Simulation summary

| Crystal | Symmetry | experiment | Functional | Calculated energy band gap [eV] |
|---|---|---|---|---|
| trigonal Si30BC28N | P3, trigonal | - | HSE06 hybrid DFT | 2.80 |
| tetragonal LiGe3P3 | I4/m, tetragonal | - | HSE06 hybrid DFT | 1.90 |
| portlandite (calcium hydroxide) | - | - | HSE06 hybrid DFT | 6.03 |
| orthorhombic cesium magnesium scandium sulfide CsMgScS3 | Cmcm, orthorhombic | - | HSE06 hybrid DFT | 3.30 |
| triclinic GeW19O60 | P1, triclinic | - | r²SCAN+U | 0.78 |
| orthorhombic lithium bismuth sulfide LiBiS2 | Cmme, orthorhombic | - | an optimally tuned hybrid with spin-orbit coupling | 1.28 |
| tetragonal copper cadmium titanium sulfide Cu2CdTiS4 | I-4, tetragonal | - | r2SCAN meta-GGA | 0.85 |
| orthorhombic ScSbSe3 | Fdd2, orthorhombic | - | r²SCAN+rVV10 | 1.09 |
| Sc4Te4Se | C2/m | - | HSE06 hybrid DFT | 0.00 |
| orthorhombic titanium dioxide | Pnnm, orthorhombic | TiO2 (phase not stated): band gap = 3.2 eV | r2SCAN meta-GGA | 2.68 |
| trigonal In2SeS | P3m1, trigonal | - | rev-vdW-DF2 | 0.33 |
| orthorhombic intermetallic Mg5Ag9 | Pmma, orthorhombic | - | r2SCAN meta-GGA | 0.00 |